With harmonic transition-state theory on rev-vdW-DF2, we obtain for AlH$_2$I(a) → AlHI(a) + H(a) on the Al-terminated (10$\bar{1}$1) face of Ni$_2$Al$_3$ (remark: this method missed its lab check on barriers) a 200 °C forward rate constant, log10(k/s⁻¹) of 7.5, a 300 °C forward rate constant, log10(k/s⁻¹) of 8.5, a 400 °C forward rate constant, log10(k/s⁻¹) of 9.1, a log10(k$_{rev}$/s⁻¹) at 300 °C, per site at unit coverages of 9.1 and a reactive sticking coefficient at 300 °C (log10) of 0.0.
With harmonic transition-state theory on optB88-vdW//rev-vdW-DF2, we obtain for the reaction (CH3)2NNH2* → CH3N(CH2)NH2* + H* on Ru(0001) precovered with 3.1 Me-amd per nm² (1.59 nm² cell, Me-amd: N,N'-dimethylacetamidinate) (remark: the same calculation in rev-vdW-DF2 missed its lab check on clean surfaces' barriers; may be too fast, as any rise to the separated fragments isn't counted) a 200 °C forward rate constant, log10(k/s⁻¹) of 6.8, a 300 °C forward rate constant, log10(k/s⁻¹) of 7.8 and a 400 °C forward rate constant, log10(k/s⁻¹) of 8.5.
Calculations on the reaction Al(N(CH$_3$)$_2$)2Br* → Al(N(CH$_3$)$_2$)2* + Br* on Al-terminated D023-ZrAl$_3$(110) with harmonic transition-state theory on optB88-vdW//rev-vdW-DF2 (remark: the same calculation in rev-vdW-DF2 missed its lab check on barriers) yield a 200 °C forward rate constant, log10(k/s⁻¹) of 10.5, a 300 °C forward rate constant, log10(k/s⁻¹) of 10.9, a 400 °C forward rate constant, log10(k/s⁻¹) of 11.2, a log10(k$_{rev}$/s⁻¹) at 300 °C, per site at unit coverages of 10.4 and a reactive sticking coefficient at 300 °C (log10) of 0.0.
With harmonic transition-state theory on RPBE//rev-vdW-DF2, we obtain for Al(CH$_3$)$_2$F* → Al(CH$_3$)F* + CH$_3$* on Rh(211) a 200 °C forward rate constant, log10(k/s⁻¹) of 12.2, a 300 °C forward rate constant, log10(k/s⁻¹) of 12.2, a 400 °C forward rate constant, log10(k/s⁻¹) of 12.3, a log10(k$_{rev}$/s⁻¹) at 300 °C, per site at unit coverages of 10.9 and a reactive sticking coefficient at 300 °C (log10) of 0.0.
With harmonic transition-state theory on r²SCAN+rVV10//rev-vdW-DF2, we obtain for the reaction HMe-amd* → Me-amd* + H* on Co(0001) (HMe-amd: N,N'-dimethylacetamidine, Me-amd: N,N'-dimethylacetamidinate) (remark: the same calculation in rev-vdW-DF2 missed its lab check on barriers) a 200 °C forward rate constant, log10(k/s⁻¹) of 8.6, a 300 °C forward rate constant, log10(k/s⁻¹) of 9.6, a 400 °C forward rate constant, log10(k/s⁻¹) of 10.3, a log10(k$_{rev}$/s⁻¹) at 300 °C, per site at unit coverages of 3.2 and a reactive sticking coefficient at 300 °C (log10) of 0.0.
With harmonic transition-state theory on rev-vdW-DF2, we obtain for Al(C$_2$H$_5$)Cl$_2$* dissociating to Al(C$_2$H$_5$)Cl* + Cl* on Al/Cu-terminated θ-CuAl$_2$(101) (remark: this method missed its lab check on barriers) a 200 °C forward rate constant, log10(k/s⁻¹) of 12.1, a 300 °C forward rate constant, log10(k/s⁻¹) of 12.3, a 400 °C forward rate constant, log10(k/s⁻¹) of 12.3, a log10(k$_{rev}$/s⁻¹) at 300 °C, per site at unit coverages of 12.4 and a reactive sticking coefficient at 300 °C (log10) of 0.0.
With harmonic transition-state theory on RPBE//rev-vdW-DF2, we obtain for the reaction SiH2Cl2* → SiH2Cl* + Cl* on Si-terminated CoSi2(111) precovered with 3.6 CO per nm² (1.12 nm² cell) (remark: the reactant is unbound in this method, so this means little) a 200 °C forward rate constant, log10(k/s⁻¹) of 0.7, a 300 °C forward rate constant, log10(k/s⁻¹) of 2.6 and a 400 °C forward rate constant, log10(k/s⁻¹) of 4.0.
With harmonic transition-state theory on r²SCAN+rVV10//rev-vdW-DF2, we obtain for the elementary step MoO$_2$I$_2$* → MoOI$_2$* + O* on I-covered Mo(110) with 5.3 preadsorbed I atoms per nm² (1.12 nm² cell) (remark: the same calculation in rev-vdW-DF2 missed its lab check on clean surfaces' barriers; the layer rearranges into a higher form than its reference, and a lower one may exist; the barrier may be too high, as the path starts above the reactants' lowest state; may be too fast, as any rise to the separated fragments isn't counted) a 200 °C forward rate constant, log10(k/s⁻¹) of 1.3, a 300 °C forward rate constant, log10(k/s⁻¹) of 3.3 and a 400 °C forward rate constant, log10(k/s⁻¹) of 4.7.
Calculations on CH$_2$NH$_2$* → CH$_2$* + NH$_2$* on Pt(111) with harmonic transition-state theory on optB88-vdW//rev-vdW-DF2 (remark: the same calculation in rev-vdW-DF2 missed its lab check on barriers) yield a 200 °C forward rate constant, log10(k/s⁻¹) of -4.3, a 300 °C forward rate constant, log10(k/s⁻¹) of -1.0, a 400 °C forward rate constant, log10(k/s⁻¹) of 1.4 and a log10(k$_{rev}$/s⁻¹) at 300 °C, per site at unit coverages of 3.6.
With harmonic transition-state theory on optB88-vdW//rev-vdW-DF2, we obtain for hydrogen transfer to the surface (SiH$_3$CH$_3$* → SiH$_2$CH$_3$* + H*) on Si-terminated Mo$_3$Si(110) with an initial Si adatom density of 17.7 nm⁻² (1.35 nm² cell) (remark: the same calculation in rev-vdW-DF2 missed its lab check on clean surfaces' barriers; the search may have missed a lower arrangement of the layer) a 200 °C forward rate constant, log10(k/s⁻¹) of 3.6, a 300 °C forward rate constant, log10(k/s⁻¹) of 4.9, a 400 °C forward rate constant, log10(k/s⁻¹) of 5.9 and a reactive sticking coefficient at 300 °C (log10) of -5.8.
Calculations on the reaction AlH3(N(CH3)3)* → AlH2(N(CH3)3)* + H* on Al/Co-terminated CoAl(110) precovered with 14.3 Al per nm² (0.91 nm² cell) with harmonic transition-state theory on r²SCAN+rVV10//rev-vdW-DF2 (remark: the same calculation in rev-vdW-DF2 missed its lab check on clean surfaces' barriers; the barrier may be too high, as the path starts above the reactants' lowest state; the slab's lower magnetic state isn't used; may be too fast, as any rise to the separated fragments isn't counted) yield a 200 °C forward rate constant, log10(k/s⁻¹) of 9.5, a 300 °C forward rate constant, log10(k/s⁻¹) of 10.2, a 400 °C forward rate constant, log10(k/s⁻¹) of 10.8 and a reactive sticking coefficient at 300 °C (log10) of 0.0.
Calculations on the reaction chd* → cyclo[CH2CHCHCHCHCH]* + H* on Ir(111) precovered with 1.9 hfac per nm² (1.61 nm² cell, chd: 1,3-cyclohexadiene, hfac: hexafluoroacetylacetonate) with harmonic transition-state theory on RPBE//rev-vdW-DF2 (remark: may be too fast, as any rise to the separated fragments isn't counted) yield a 200 °C forward rate constant, log10(k/s⁻¹) of 6.9, a 300 °C forward rate constant, log10(k/s⁻¹) of 8.0 and a 400 °C forward rate constant, log10(k/s⁻¹) of 8.8.
Calculations on the reaction Ni(EtCp)* + H* → Ni* + EtCpH* on Al-terminated NiAl(100) (EtCpH: 1-ethylcyclopentadiene) with harmonic transition-state theory on RPBE//rev-vdW-DF2 (remark: the saddle is only one stage's, and another may be higher; DFT didn't follow the whole path; the saddle is mainly another motion than the bond's breaking) yield a log₁₀(k$_1$/s⁻¹), forward step, per site with θ = 1 for each adsorbed reactant, T = 200 °C of -11.7, a log₁₀(k$_1$/s⁻¹), forward step, per site with θ = 1 for each adsorbed reactant, T = 300 °C of -7.7, a log₁₀(k$_1$/s⁻¹), forward step, per site with θ = 1 for each adsorbed reactant, T = 400 °C of -5.0 and a log10(k$_{rev}$/s⁻¹) at 300 °C, per site at unit coverages of -2.0.
With harmonic transition-state theory on rev-vdW-DF2, we obtain for the reaction SiH3N(CH3)2* → SiH2N(CH3)2* + H* on Si-terminated PtSi(011) (axes b < a < c) precovered with 3.8 PF3 per nm² (1.58 nm² cell) (remark: this method missed its lab check on clean surfaces' barriers; the layer rearranges into a lower form than its reference; counts from the reactant's rearranged layer; may be too fast, as any rise to the separated fragments isn't counted) a 200 °C forward rate constant, log10(k/s⁻¹) of 4.0, a 300 °C forward rate constant, log10(k/s⁻¹) of 5.4 and a 400 °C forward rate constant, log10(k/s⁻¹) of 6.4.
With harmonic transition-state theory on optB88-vdW//rev-vdW-DF2, we obtain for adsorbed CF$_2$C(O)CC(CF)O → adsorbed CC(O)CC(CF$_2$)O + adsorbed F on η2-CuAl(001) with Al/Cu termination, lattice axes labelled so that b < c < a (remark: the same calculation in rev-vdW-DF2 missed its lab check on barriers; no saddle, as the path falls straight to the products) a 200 °C forward rate constant, log10(k/s⁻¹) of 12.3, a 300 °C forward rate constant, log10(k/s⁻¹) of 12.3, a 400 °C forward rate constant, log10(k/s⁻¹) of 12.3 and a log10(k$_{rev}$/s⁻¹) at 300 °C, per site at unit coverages of -9.4.
With harmonic transition-state theory on optB88-vdW//rev-vdW-DF2, we obtain for the surface step SiH$_3$Cl* → SiH$_3$* + Cl* on the Ni termination of δ-Ni$_2$Si(100) (cell axes b < a < c) covered beforehand with 2.9 CH$_2$CHCH$_2$ per nm² (1.05 nm² cell) (remark: the same calculation in rev-vdW-DF2 missed its lab check on clean surfaces' barriers; the layer rearranges into a higher form than its reference, and a lower one may exist; the barrier may be too high, as the path starts above the reactants' lowest state; the barrier may be too low, as DFT didn't follow the whole path) a 200 °C forward rate constant, log10(k/s⁻¹) of 2.5, a 300 °C forward rate constant, log10(k/s⁻¹) of 4.2, a 400 °C forward rate constant, log10(k/s⁻¹) of 5.4 and a log10(k$_{rev}$/s⁻¹) at 300 °C, per site at unit coverages of 2.2.
Calculations on the reaction Hf(N(CH3)2)2(NH2)(Cp)* → Hf(N(CH3)2)2(Cp)* + NH2* on Hf/N-terminated HfN(100) with harmonic transition-state theory on RPBE//rev-vdW-DF2 yield a 200 °C forward rate constant, log10(k/s⁻¹) of 5.0, a 300 °C forward rate constant, log10(k/s⁻¹) of 6.5, a 400 °C forward rate constant, log10(k/s⁻¹) of 7.5 and a log10(k$_{rev}$/s⁻¹) at 300 °C, per site at unit coverages of 6.5.
Calculations on the dissociation of adsorbed Mo(NH$_3$)(PF$_3$)$_5$ into adsorbed Mo(NH$_2$)(PF$_3$)$_5$ and H on Mo/N-terminated β-Mo$_2$N(001) with harmonic transition-state theory on optB88-vdW//rev-vdW-DF2 (remark: the same calculation in rev-vdW-DF2 missed its lab check on barriers) yield a 200 °C forward rate constant, log10(k/s⁻¹) of 7.2, a 300 °C forward rate constant, log10(k/s⁻¹) of 8.1, a 400 °C forward rate constant, log10(k/s⁻¹) of 8.8 and a log10(k$_{rev}$/s⁻¹) at 300 °C, per site at unit coverages of -0.9.
Calculations on the dissociation of adsorbed SiF$_3$N(CH$_3$)$_2$ into adsorbed N(CH$_3$)$_2$ and SiF$_3$ on the Si-terminated Mo$_5$Si$_3$(110) surface with harmonic transition-state theory on optB88-vdW//rev-vdW-DF2 (remark: the same calculation in rev-vdW-DF2 missed its lab check on barriers; DFT didn't follow the whole path) yield a 200 °C forward rate constant, log10(k/s⁻¹) of 6.6, a 300 °C forward rate constant, log10(k/s⁻¹) of 7.4, a 400 °C forward rate constant, log10(k/s⁻¹) of 7.9, a log10(k$_{rev}$/s⁻¹) at 300 °C, per site at unit coverages of -0.2 and a reactive sticking coefficient at 300 °C (log10) of -4.3.
Calculations on the reaction Si2H6* → 2 SiH3* on Si-terminated C54-TiSi2(111) precovered with 3.9 (Cp) per nm² (1.82 nm² cell) with harmonic transition-state theory on r²SCAN+rVV10//rev-vdW-DF2 (remark: the same calculation in rev-vdW-DF2 missed its lab check on clean surfaces' barriers; the layer has a lower arrangement that the search missed) yield a 200 °C forward rate constant, log10(k/s⁻¹) of -2.8, a 300 °C forward rate constant, log10(k/s⁻¹) of -0.6, a 400 °C forward rate constant, log10(k/s⁻¹) of 1.0 and a decadic logarithm of the reactive sticking coefficient at 300 °C in the absence of blocking by the layer of -13.2.
With harmonic transition-state theory on RPBE//rev-vdW-DF2, we obtain for the surface reaction Ta(CH$_3$)$_3$Cl$_2$* + Si* ⟶ Ta(CH$_3$)$_3$Cl* + SiCl* over Si-terminated TaSi$_2$(10$\bar{1}$2) with 11.8 nm⁻² of preadsorbed Si (1.53 nm² cell) (remark: the surface itself rearranges; the saddle has no imaginary mode on a rigid slab; the barrier may be too low, as DFT didn't follow the whole path; DFT didn't follow the whole path; may be too fast, as any rise to the separated fragments isn't counted) a log₁₀(k$_1$/s⁻¹), forward step, per site with θ = 1 for each adsorbed reactant, T = 200 °C of -4.8, a log₁₀(k$_1$/s⁻¹), forward step, per site with θ = 1 for each adsorbed reactant, T = 300 °C of -1.8 and a log₁₀(k$_1$/s⁻¹), forward step, per site with θ = 1 for each adsorbed reactant, T = 400 °C of 0.2.
With harmonic transition-state theory on optB88-vdW//rev-vdW-DF2, we obtain for the dissociation of adsorbed SiHCl$_3$ into adsorbed SiHCl$_2$ and Cl on Mo-covered, Si-terminated tetragonal MoSi$_2$(112) (19.4 Mo nm⁻²) (1.24 nm² cell) (remark: the same calculation in rev-vdW-DF2 missed its lab check on clean surfaces' barriers; an adsorbed state may be short-lived; it may split as it lands; no saddle was found on the path; further bonds break past the saddle) a 200 °C forward rate constant, log10(k/s⁻¹) of 9.8, a 300 °C forward rate constant, log10(k/s⁻¹) of 10.4 and a 400 °C forward rate constant, log10(k/s⁻¹) of 10.9.
With harmonic transition-state theory on rev-vdW-DF2, we obtain for SiH$_3$CH$_3$* → SiH$_2$CH$_3$* + H* on F-precovered, Si-terminated NbSi$_2$(10$\bar{1}$2) (16.3 F/nm²) (1.53 nm² cell) (remark: this method missed its lab check on clean surfaces' barriers; the surface itself rearranges; it may split as it lands; the layer has a lower arrangement that the search missed; the layer rearranges into a higher form than its reference, and a lower one may exist; may include a further rebuilding of the surface) a 200 °C forward rate constant, log10(k/s⁻¹) of -4.6, a 300 °C forward rate constant, log10(k/s⁻¹) of -1.8 and a 400 °C forward rate constant, log10(k/s⁻¹) of 0.1.
Calculations on the reaction Si3H8* → SiH3SiH2SiH2* + H* on Ru/Si-terminated CsCl-type RuSi(110) precovered with 14.4 Si per nm² (0.97 nm² cell) with harmonic transition-state theory on rev-vdW-DF2 (remark: this method missed its lab check on clean surfaces' barriers) yield a 200 °C forward rate constant, log10(k/s⁻¹) of 5.4, a 300 °C forward rate constant, log10(k/s⁻¹) of 6.6, a 400 °C forward rate constant, log10(k/s⁻¹) of 7.4 and a reactive sticking coefficient at 300 °C (log10) of -5.8.